First-principles data

SrAuNiZn in R3m by HISS+SOC → density of states N(E) averaged over approximately EF ± 0.2 eV 0.422 states/eV per atom, average band velocity magnitude at EF 6.419 10⁵ m/s
NbSnSeTe3 in P3m1 by r2SCAN-L → density of states N(E) averaged over approximately EF ± 0.2 eV 0.837 states/eV per atom